Simulation summary

Calculations on Rh3In2Se2 (R-3m) with DFT-r2SCAN yield an imaginary part of the interband dielectric function at 3 eV of 11 and an imaginary part of the interband dielectric function at 5 eV of 7.4.

With DFT-r2SCAN, we obtain for F<sub>7</sub>PbYb (P2<sub>1</sub>) a Bader volume averaged over Pb sites of 12.9 Å³, a Bader volume averaged over Yb sites of 11.5 Å³ and a Bader volume averaged over F sites of 15.1 Å³.